Simulation summary

We ran r²SCAN+U shifted to the HSE06 gap on CuNiPt2O6 (space group Cmmm) and found that its long-wavelength index of refraction is 2.65, its optical dielectric constant is 7.01, its optical constant n at 589 nm is 2.81, its birefringence in the long-wavelength limit is 0.133, its optical anisotropy Δn (589 nm) is 0.172 and its threshold energy for direct absorption of 1 per micrometer is 2.95 eV. When MgGa3 (space group Pmm2) is calculated with r2SCAN, the Vzz(Mg) is -0.24 ×10²¹ V/m², the electric field gradient asymmetry η at the magnesium nucleus is 0.84, the size of the Mg NMR quadrupolar coupling CQ is 1.14 MHz and the highest Mg NQR frequency is 0.311 MHz. We ran r2SCAN on Cr3Co2Ga2 (space group R3m) and found that its N(EF) is 0.39 per eV per atom. We ran HSE06 on Li₃Mg₂NpS₆ (lithium magnesium neptunium sulfide) (space group C2/m, No. 12) and found that its computed band-gap energy is 2.0 eV. We ran r²SCAN+rVV10 on C14H13N5O2S (space group P-1) and found that its electron DOS effective mass is 7.9 m0, its 300 K effective density of conduction-band states NC is 5.6e+20 cm^-3, its CB1–CB2 separation is 0.08 eV, its effective mass (holes) is 42 m0, its mdh* is 16 m0 and its Nv at 300 K is 1.6e+21 cm^-3. When Cu₂Se₃ (copper selenide) (space group Fdd2, No. 43) is calculated with r2SCAN, the R at λ = 450 nm is 41 %, the R at λ = 550 nm is 40 %, the R at λ = 633 nm is 43 % and the R at λ = 650 nm is 43 %. When Ca₇RhN₆ (calcium rhodium nitride) (space group Ibam, No. 72) is calculated with r2SCAN, the Vzz(Rh) is 1.55 ×10²¹ V/m² and the electric field gradient asymmetry η at the rhodium nucleus is 0.52. When intermetallic Hf₄Ni₃Ir (space group Pmm2, No. 25) is calculated with r2SCAN, the bare conduction-electron plasma energy Ep is 3.46 eV, the lowest of the three principal unscreened plasma energies is 3.28 eV, the energy of the lowest-lying plasmon is 16.67 eV, the negative of the ratio of the real to the imaginary part of the permittivity at 633 nm is 0.14, the percentage of solar radiation absorbed by an opaque slab is 41 % and the T_vis of a 10 nm film is 25 %.